Formula  Symmetry  Case  Theory  Remark  Result
wurtzite GaN  P63mc  As on N's site next to Zn on Ga's site, charge -1, atom: Zn with 3 N at 2.00 Å and 1 As at 2.26 Å, part of the defect  r2SCAN ΔSCF  such values missed their lab check, which had only other elements  Zn 2p core-level binding energy shift relative to substitutional Zn on the Ga site in charge state -1 0.17 eV; initial-state Zn 2p binding-energy shift with respect to the Zn_Ga defect with charge -1 0.54 eV; final-state contribution to the Zn 2p core-level shift relative to Zn on the Ga site in charge state -1 -0.37 eV
amorphous indium gallium zinc oxide with an atomic ratio of In:Ga:Zn = 3:1:2  -  Zn atom (neighbours O at 1.95, 2.02 and 2.03 Å; H at 1.75 Å; nearest metal In at 2.93 Å; 1.74 Å from the defect) at an O vacancy holding one H (charge -1; as H on metal; the missing O was bonded to 1 In and 3 Zn; nearest metals Zn at 1.7 Å, Zn at 1.9 Å, In at 2.0 Å, Zn at 2.1 Å and Zn at 3.3 Å)  r2SCAN ΔSCF  not checked against measurements; a learned potential made the glass; it may ionize in a larger cell; metals trap two of the electrons, and in HSE06 such forms are almost never as stable as charge +1; without the cell's charged background, about 0.2 eV higher per unit of positive charge  zinc 2p core-level binding energy minus its mean value in the film without defects 0.13 eV